DFT results

1. monoclinic Na-Bi compound Na₃Bi₂ in C2/c, #15: PBE+D3(BJ) (remark: doubtful) mean density of states in a window of roughly ±0.2 eV centred on E_F 0.293 states/eV per atom
2. HfN in P63/mmc, at 5 GPa, started as P63/mmc: DFT-PBE mean density of states in a window of roughly ±0.2 eV centred on E_F 0.249 states/eV per atom
3. LaPd2Ga3 in P6/mmm, +1.2% biaxial strain in the (10-10) plane: LAK mean density of states in a window of roughly ±0.2 eV centred on E_F 0.374 states/eV per atom
4. LaCu5 in P6/mmm, on the lattice of LaCo5: DFT-PBEsol mean density of states in a window of roughly ±0.2 eV centred on E_F 0.648 states/eV per atom